Simulation summary

Q: What does r2SCAN+SOC give for CH$_3$ClN$_4$O$_4$ (space group P2$_1$/c)?
A: The valence spin splitting is 0.00 meV, the valence spin splitting coefficient α is 0.00 eV Å, the conduction spin splitting is 0.00 meV and the conduction spin splitting coefficient α is 0.00 eV Å.

Q: What does r2SCAN+SOC give for La3AgGeSe7 (space group P63)?
A: The valence spin splitting is 140 meV and the conduction spin splitting is 4 meV.

Task: estimate the r2SCAN+SOC result for PbIBr$_2$ (space group C2/m).
Answer: valence spin splitting 0.00 meV, valence spin splitting coefficient α 0.00 eV Å, conduction spin splitting 0.00 meV and conduction spin splitting coefficient α 0.00 eV Å

Q: What does r2SCAN+SOC give for C$_7$H$_2$AgI$_3$O$_2$ (space group P2$_1$/c)?
A: The valence spin splitting is 0.00 meV, the valence spin splitting coefficient α is 0.00 eV Å, the conduction spin splitting is 0.00 meV and the conduction spin splitting coefficient α is 0.00 eV Å.

Task: estimate the r2SCAN+SOC result for C10H15Br2N3Zn (space group P-1).
Answer: valence spin splitting 0.00 meV, valence spin splitting coefficient α 0.00 eV Å, conduction spin splitting 0.00 meV and conduction spin splitting coefficient α 0.00 eV Å

Q: What does r2SCAN+SOC give for SrAgP (space group P6$_3$/mmc)?
A: The valence spin splitting is 0.00 meV, the valence spin splitting coefficient α is 0.00 eV Å, the conduction spin splitting is 0.00 meV and the conduction spin splitting coefficient α is 0.00 eV Å.

Q: What does r2SCAN+SOC give for C$_2$H$_{18}$N$_8$O$_8$P$_2$ (space group P$\bar{1}$)?
A: The valence spin splitting is 0.00 meV, the valence spin splitting coefficient α is 0.00 eV Å, the conduction spin splitting is 0.00 meV and the conduction spin splitting coefficient α is 0.00 eV Å.

Task: estimate the r2SCAN+SOC result for C$_{11}$H$_{11}$IN$_2$O$_2$ (space group P$\bar{1}$).
Answer: valence spin splitting 0.00 meV, valence spin splitting coefficient α 0.00 eV Å, conduction spin splitting 0.00 meV and conduction spin splitting coefficient α 0.00 eV Å

Q: What does r2SCAN+SOC give for CsNaPtCl6 (space group P312)?
A: The valence spin splitting is 54 meV and the conduction spin splitting is 13 meV.

Task: estimate the r2SCAN+SOC result for FrNbS$_4$ (space group C2/c).
Answer: valence spin splitting 0.00 meV, valence spin splitting coefficient α 0.00 eV Å, conduction spin splitting 0.00 meV and conduction spin splitting coefficient α 0.00 eV Å

Q: What does r2SCAN+SOC give for C7H5AgN2 (space group P21/c)?
A: The valence spin splitting is 0.00 meV, the valence spin splitting coefficient α is 0.00 eV Å, the conduction spin splitting is 0.00 meV and the conduction spin splitting coefficient α is 0.00 eV Å.

Q: What does r2SCAN+SOC give for Cs$_2$BeTiS$_4$ (space group Fddd)?
A: The valence spin splitting is 0.00 meV, the valence spin splitting coefficient α is 0.00 eV Å, the conduction spin splitting is 0.00 meV and the conduction spin splitting coefficient α is 0.00 eV Å.

Task: estimate the r2SCAN+SOC result for Li$_2$GeSe$_3$ (space group Cc).
Answer: valence spin splitting 2 meV, conduction spin splitting 6 meV and conduction spin splitting coefficient α 0.14 eV Å

Q: What does r2SCAN+SOC give for aluminum monotelluride (space group Fmm2)?
A: The valence spin splitting is 0.00 meV, the conduction spin splitting is 0.00 meV and the conduction spin splitting coefficient α is 0.08 eV Å.

Task: estimate the r2SCAN+SOC result for potassium cyanide (space group Cc).
Answer: valence spin splitting 1 meV and conduction spin splitting 0.00 meV

Task: estimate the r2SCAN+SOC result for RbSb$_4$F$_{13}$ (space group I4/m).
Answer: valence spin splitting 0.00 meV, valence spin splitting coefficient α 0.00 eV Å, conduction spin splitting 0.00 meV and conduction spin splitting coefficient α 0.00 eV Å

Q: What does r2SCAN+SOC give for InZrTaO$_6$ (space group P$\bar{3}$1c)?
A: The valence spin splitting is 0.00 meV, the valence spin splitting coefficient α is 0.00 eV Å, the conduction spin splitting is 0.00 meV and the conduction spin splitting coefficient α is 0.00 eV Å.

Task: estimate the r2SCAN+SOC result for Sr$_4$OI$_6$ (space group P6$_3$mc).
Answer: valence spin splitting 0.00 meV and conduction spin splitting 0.00 meV

Q: What does r2SCAN+SOC give for strontium zirconium oxide (space group P4mm)?
A: The valence spin splitting is 0.00 meV, the conduction spin splitting is 0.00 meV and the conduction spin splitting coefficient α is 0.08 eV Å.

Task: estimate the r2SCAN+SOC result for K3LuP2 (space group Ibam).
Answer: valence spin splitting 0.00 meV, valence spin splitting coefficient α 0.00 eV Å, conduction spin splitting 0.00 meV and conduction spin splitting coefficient α 0.00 eV Å

Q: What does r2SCAN+SOC give for CaHI$_2$ (space group C2/m)?
A: The valence spin splitting is 0.00 meV, the valence spin splitting coefficient α is 0.00 eV Å, the conduction spin splitting is 0.00 meV and the conduction spin splitting coefficient α is 0.00 eV Å.

Q: What does r2SCAN+SOC give for TlAuTc$_2$O$_8$ (space group C2/m)?
A: The valence spin splitting is 0.00 meV, the valence spin splitting coefficient α is 0.00 eV Å, the conduction spin splitting is 0.00 meV and the conduction spin splitting coefficient α is 0.00 eV Å.

Task: estimate the r2SCAN+SOC result for BiAsTeSe$_2$ (space group R3m).
Answer: valence spin splitting 56 meV, valence spin splitting coefficient α 2.0 eV Å, conduction spin splitting 14 meV and conduction spin splitting coefficient α 1.1 eV Å

Task: estimate the r2SCAN+SOC result for Zr$_2$ON$_2$ (space group Cc).
Answer: valence spin splitting 7 meV and conduction spin splitting 14 meV

Q: What does r2SCAN+SOC give for Cs3Au2O4 (space group C2)?
A: The valence spin splitting is 39 meV, the valence spin splitting coefficient α is 0.16 eV Å and the conduction spin splitting is 15 meV.

Q: What does r2SCAN+SOC give for lead(II) selenide (space group P6$_3$/mmc)?
A: The valence spin splitting is 0.00 meV, the valence spin splitting coefficient α is 0.00 eV Å, the conduction spin splitting is 0.00 meV and the conduction spin splitting coefficient α is 0.00 eV Å.

Q: What does r2SCAN+SOC give for CsRbC$_2$ (space group Pnma)?
A: The valence spin splitting is 0.00 meV, the valence spin splitting coefficient α is 0.00 eV Å, the conduction spin splitting is 0.00 meV and the conduction spin splitting coefficient α is 0.00 eV Å.

Task: estimate the r2SCAN+SOC result for Pb$_2$CdO$_2$BrCl (space group Cm).
Answer: valence spin splitting 0.00 meV, valence spin splitting coefficient α 0.06 eV Å and conduction spin splitting 5 meV

Task: estimate the r2SCAN+SOC result for pentafluorophenylsilver (space group Cmcm).
Answer: valence spin splitting 0.00 meV, valence spin splitting coefficient α 0.00 eV Å, conduction spin splitting 0.00 meV and conduction spin splitting coefficient α 0.00 eV Å

Task: estimate the r2SCAN+SOC result for gold monobromide (space group P4$_2$/ncm).
Answer: valence spin splitting 0.00 meV, valence spin splitting coefficient α 0.00 eV Å, conduction spin splitting 0.00 meV and conduction spin splitting coefficient α 0.00 eV Å

Task: estimate the r2SCAN+SOC result for Ba6AsP2N (space group P21/c).
Answer: valence spin splitting 0.00 meV, valence spin splitting coefficient α 0.00 eV Å, conduction spin splitting 0.00 meV and conduction spin splitting coefficient α 0.00 eV Å

Task: estimate the r2SCAN+SOC result for Ag$_5$AuF$_6$ (space group C2/m).
Answer: valence spin splitting 0.00 meV, valence spin splitting coefficient α 0.00 eV Å, conduction spin splitting 0.00 meV and conduction spin splitting coefficient α 0.00 eV Å